First-principles data

Q: What does B3LYP-D4/C-PCM with no outer waters give for the aqueous [Ga(C2H3N3)(OH)(H2O)4]²⁺ ion (octahedral, singlet, ligand bound by 1 ring N, protonated at ring N; ligand, in any protonation state: 1,2,3-triazole)?
A: The Ga–N(ring) distance is 2.049 Å, the Ga–OH bond length is 1.851 Å, the shortest Ga–Ow bond distance is 2.054 Å and the length of the longest gallium–water bond is 2.073 Å.